Calculated properties

Calculations on the (11-20) surface of Mg3P2 (space group P-3m1) (10.3 Å film) with PBE yield an ionization energy of 4.4 eV.